Calculated properties

cubic FePd3 in Pm-3m, on the lattice of FeNi3 by PBEsol => density of states at the Fermi energy 1.094 states/eV per atom, mean carrier speed at the Fermi energy 2.819 10⁵ m/s, spin polarization P close to the Fermi level -58.85 %, largest single-site spin moment (m_max) 2.760 μB [measured: unstrained FePd3 (AuCu3 type, Pm-3m): ordered moment 2.73 μB (for Fe, literature value, atomic order possibly incomplete)]
trigonal Al2AsN in P3m1, on the lattice of Al2NP by r2SCAN+D3(BJ) => density of states at the Fermi energy 0.104 states/eV per atom
RuRh in P2/m, +1.5% biaxial strain in the (010) plane by PBE => density of states at the Fermi energy 1.155 states/eV per atom, E(ε) − E(0) 10.85 meV per atom, average in-plane stress (tensile positive) 8.118 GPa
trigonal PtSb2Zn in P-3m1 by PBE => density of states at the Fermi energy 0.450 states/eV per atom, mean carrier speed at the Fermi energy 5.743 10⁵ m/s